Simulation summary

* monoclinic AlGa3In2Sb6 (Cm, no. 8): DFT-PBEsol (remark: doubtful: the cell and its end members may not have kept one structure) formation energy referenced to the Cm phases of GaAlSb2 and GaInSb2 5.207 meV/atom